First-principles data

formula  case  method  remark  result
a-InGaO (In:Ga = 1:1)  O atom (bonded to 2 In and 2 Ga; 3.58 Å from the defect) at an O vacancy (charge +2; the missing O was bonded to 2 In and 1 Ga; nearest metals In at 1.9 Å, In at 2.3 Å, Ga at 2.6 Å, Ga at 3.1 Å and In at 3.2 Å)  r2SCAN  such values missed their lab check; a learned potential made the glass  ¹⁷O quadrupole coupling constant (C_Q) 2.62 MHz; asymmetry ηQ of the quadrupole coupling tensor 0.79
amorphous phase of In-Ga-Zn-O with 3:1:1 cation stoichiometry  O atom (bonded to 2 In, 1 Ga and 1 Zn; 3.42 Å from the defect) at an O vacancy with one H 3.9 Å away (charge +1; as H on metal; the missing O was bonded to 1 In and 3 Zn; the metals nearest to the vacant site are Zn at 2.0 Å, Zn at 2.1 Å, Zn at 2.4 Å, In at 2.5 Å and In at 3.0 Å)  r2SCAN  such values missed their lab check; a learned potential made the glass  ¹⁷O quadrupole coupling constant (C_Q) 2.44 MHz; asymmetry ηQ of the quadrupole coupling tensor 0.19
a-InGaO (In:Ga = 2:1)  O atom (bonded to 3 In and 1 Ga; 3.58 Å from the defect) at interstitial H (charge -1; as a hydroxyl; nearest metals Ga at 2.3 Å, In at 2.4 Å, In at 2.5 Å, In at 2.7 Å and In at 2.8 Å)  HSE06 on r2SCAN geometries  such values missed their lab check; a learned potential made the glass; it may ionize in a larger cell; metals trap two of the electrons, and in HSE06 such forms are almost never as stable as charge +1  ¹⁷O quadrupole coupling constant (C_Q) 3.06 MHz
amorphous In-Ga-Zn oxide (In:Ga:Zn = 2:3:1)  O atom (bonded to 2 In and 1 Ga; 3.32 Å from the defect) at an O vacancy (charge 0; the missing O was bonded to 1 In, 1 Ga and 2 Zn; nearest metals Ga at 1.3 Å, Zn at 1.8 Å, Zn at 1.9 Å, In at 2.4 Å and In at 3.3 Å)  LAK on r2SCAN geometries  such values missed their lab check; a learned potential made the glass  ¹⁷O quadrupole coupling constant (C_Q) 5.32 MHz
amorphous phase of In-Ga-Zn-O with 1:4:1 cation stoichiometry  O atom (bonded to 2 Ga and 1 Zn at 1.83 to 2.07 Å), quenched, defect-free, sample ID 3  HSE06 on r2SCAN geometries  such values missed their lab check; a learned potential made the glass  ¹⁷O quadrupole coupling constant (C_Q) 6.10 MHz
amorphous In-Ga-Zn oxide (In:Ga:Zn = 3:2:1)  O atom (bonded to 2 In, 1 Ga and 1 Zn; 2.89 Å from the defect) at an O vacancy (charge +2; the missing O was bonded to 3 In and 1 Zn; nearest metals In at 2.3 Å, In at 2.3 Å, Zn at 2.5 Å, In at 2.5 Å and Ga at 3.4 Å)  LAK on r2SCAN geometries  such values missed their lab check; a learned potential made the glass; includes a lasting rearrangement of the glass  ¹⁷O quadrupole coupling constant (C_Q) 2.91 MHz
a-InGaZnO4 model prepared by cooling at 3 K/ps  O atom (bonded to 2 In and 2 Ga; 3.26 Å from the defect) at interstitial H (charge +1; as a hydroxyl; nearest metals Ga at 2.4 Å, Zn at 2.5 Å, In at 2.9 Å, Zn at 3.0 Å and Ga at 3.3 Å)  r2SCAN  such values missed their lab check; a learned potential made the glass; the sign means little, as η is near 1  ¹⁷O quadrupole coupling constant (C_Q) 2.41 MHz; asymmetry ηQ of the quadrupole coupling tensor 0.92
a-InZnO (In:Zn = 1:5)  O atom (bonded to 2 In and 2 Zn; 3.96 Å from the defect) at an O vacancy holding one H (charge +1; as H on metal; the missing O was bonded to 1 In and 3 Zn; nearest metals Zn at 2.1 Å, Zn at 2.2 Å, Zn at 2.4 Å, In at 2.4 Å and Zn at 3.1 Å)  r2SCAN  such values missed their lab check; a learned potential made the glass  ¹⁷O quadrupole coupling constant (C_Q) 3.05 MHz; asymmetry ηQ of the quadrupole coupling tensor 0.31
a-InGaO (In:Ga = 1:5)  O atom (bonded to 1 In and 3 Ga; 3.78 Å from the defect) at interstitial H (charge +1; as a hydroxyl; nearest metals Ga at 2.3 Å, In at 2.4 Å, Ga at 2.5 Å, In at 2.7 Å and Ga at 2.8 Å)  LAK on r2SCAN geometries  such values missed their lab check; a learned potential made the glass; the sign means little, as η is near 1  ¹⁷O quadrupole coupling constant (C_Q) 2.37 MHz
a-GaZnO (Ga:Zn = 1:1)  O atom (bonded to 2 Ga and 1 Zn; to 2 Ga and 2 Zn without the defect; 3.43 Å from the defect) at an O vacancy holding two H (charge 0; as two H on metals; the missing O was bonded to 2 Ga and 1 Zn; nearest metals Ga at 1.7 Å, Ga at 2.0 Å, Zn at 2.4 Å, Zn at 3.0 Å and Zn at 3.3 Å)  r2SCAN  such values missed their lab check; a learned potential made the glass  ¹⁷O quadrupole coupling constant (C_Q) 5.10 MHz; asymmetry ηQ of the quadrupole coupling tensor 0.52
glassy Ga2O3  O atom (bonded to 3 Ga; 3.86 Å from the defect) at an O vacancy holding two H (charge 0; as two H on metals; the missing O was bonded to 3 Ga; nearest metals Ga at 1.7 Å, Ga at 2.1 Å, Ga at 2.9 Å, Ga at 3.2 Å and Ga at 3.5 Å)  r2SCAN  such values missed their lab check; a learned potential made the glass  ¹⁷O quadrupole coupling constant (C_Q) 5.10 MHz; asymmetry ηQ of the quadrupole coupling tensor 0.44
a-InGaO (In:Ga = 3:1)  O atom (bonded to 2 In and 2 Ga at 1.93 to 2.47 Å), quenched, defect-free, sample ID 7  HSE06 on r2SCAN geometries  such values missed their lab check; a learned potential made the glass  ¹⁷O quadrupole coupling constant (C_Q) -2.47 MHz
amorphous phase of In-Ga-Zn-O with 1:1:2 cation stoichiometry  O atom (bonded to 2 In and 2 Zn; 3.44 Å from the defect) at an O vacancy (charge +2; the missing O was bonded to 2 In and 1 Ga; nearest metals In at 2.3 Å, In at 2.3 Å, Ga at 3.2 Å, Ga at 3.3 Å and Ga at 3.3 Å)  LAK on r2SCAN geometries  such values missed their lab check; a learned potential made the glass; includes a lasting rearrangement of the glass  ¹⁷O quadrupole coupling constant (C_Q) -2.27 MHz
a-GaZnO (Ga:Zn = 1:5)  O atom (bonded to 4 Zn; 3.38 Å from the defect) at an O vacancy (charge 0; the missing O was bonded to 1 Ga and 3 Zn; nearest metals Zn at 1.4 Å, Zn at 1.8 Å, Zn at 1.9 Å, Ga at 3.0 Å and Zn at 3.4 Å)  LAK on r2SCAN geometries  such values missed their lab check; a learned potential made the glass; includes a lasting rearrangement of the glass  ¹⁷O quadrupole coupling constant (C_Q) -1.67 MHz
amorphous phase of In-Ga-Zn-O with 2:1:3 cation stoichiometry  O atom (bonded to 4 Zn; 3.69 Å from the defect) at interstitial H (charge -1; as a hydroxyl; nearest metals Zn at 2.5 Å, Zn at 2.6 Å, Zn at 2.6 Å, Ga at 2.7 Å and In at 2.7 Å)  LAK on r2SCAN geometries  such values missed their lab check; a learned potential made the glass; it may ionize in a larger cell; metals trap two of the electrons, and in HSE06 such forms are almost never as stable as charge +1  ¹⁷O quadrupole coupling constant (C_Q) -2.07 MHz
amorphous In-Ga-Zn oxide (In:Ga:Zn = 5:1:6)  O atom (bonded to 1 In, 1 Ga and 2 Zn; 2.71 Å from the defect) at an O vacancy holding one H (charge +1; as H on metal; the missing O was bonded to 2 In and 2 Zn; nearest metals Zn at 2.0 Å, In at 2.1 Å, In at 2.1 Å, Ga at 3.7 Å and Ga at 3.7 Å)  LAK on r2SCAN geometries  such values missed their lab check; a learned potential made the glass; includes a lasting rearrangement of the glass  ¹⁷O quadrupole coupling constant (C_Q) -3.54 MHz
amorphous Ga-Zn oxide (Ga:Zn = 5:1)  O atom (bonded to 3 Ga; 2.82 Å from the defect) at an O vacancy (charge 0; the missing O was bonded to 2 Ga and 1 Zn; nearest metals Ga at 1.4 Å, Ga at 1.6 Å, Zn at 2.3 Å, Ga at 2.8 Å and Ga at 3.2 Å)  HSE06 on r2SCAN geometries  such values missed their lab check; a learned potential made the glass  ¹⁷O quadrupole coupling constant (C_Q) 5.35 MHz
a-InZnO (In:Zn = 1:3)  O atom (bonded to 1 In and 3 Zn; to 1 In and 4 Zn without the defect; 3.28 Å from the defect) at an O vacancy holding one H (charge -1; as H on metal; the missing O was bonded to 1 In and 3 Zn; nearest metals Zn at 1.9 Å, Zn at 2.0 Å, Zn at 2.1 Å, In at 2.2 Å and Zn at 3.1 Å)  LAK on r2SCAN geometries  such values missed their lab check; a learned potential made the glass; it may ionize in a larger cell; metals trap two of the electrons, and in HSE06 such forms are almost never as stable as charge +1  ¹⁷O quadrupole coupling constant (C_Q) 2.04 MHz
a-InZnO (In:Zn = 1:2)  O atom (bonded to 2 In and 2 Zn; to 2 In and 1 Zn without the defect; 3.24 Å from the defect) at interstitial H (charge -1; as a hydroxyl; nearest metals Zn at 2.5 Å, Zn at 2.7 Å, In at 2.8 Å, Zn at 2.8 Å and In at 3.1 Å)  LAK on r2SCAN geometries  such values missed their lab check; a learned potential made the glass; it may ionize in a larger cell; metals trap two of the electrons, and in HSE06 such forms are almost never as stable as charge +1; includes a lasting rearrangement of the glass  ¹⁷O quadrupole coupling constant (C_Q) -2.46 MHz
amorphous phase of In-Ga-Zn-O with 10:1:1 cation stoichiometry  O atom (bonded to 3 In; 2.02 Å from the defect) at an O vacancy (charge +2; the missing O was bonded to 2 In and 1 Zn; nearest metals In at 2.4 Å, Zn at 2.5 Å, In at 2.6 Å, In at 3.3 Å and In at 3.6 Å)  LAK on r2SCAN geometries  such values missed their lab check; a learned potential made the glass; the structure isn't a minimum in HSE06; includes a lasting rearrangement of the glass  ¹⁷O quadrupole coupling constant (C_Q) -3.23 MHz